Computed values

Q: What does r2SCAN+U give for FePdIr2O6 (Cmmm)?
A: The mass density is 9.53 g/cc, the energy relative to competing phases is 134 meV per atom and the DOS at the Fermi level is 0.44 per eV per atom.

Q: What does r²SCAN give for NaEuIrH$_6$ (F-43m)?
A: The mean atomic volume is 11.1 Å³/atom.

Task: estimate the r²SCAN result for Sr3PuN4 (Fmm2).
Answer: formation energy per atom -1.04 eV/atom

Q: What does the learned potential PET-MAD, at its own relaxed structure and not DFT's give for LiPtGe (P4/nmm)?
A: The MLIP-relaxed volume is 16.94 Å³/atom, the formation energy ΔE$_f$ with structures relaxed and evaluated by a machine-learned interatomic potential is -0.564 eV/atom and the machine-learned force field energy above the hull of competing phases at MLFF-optimised geometries is 106 meV per atom.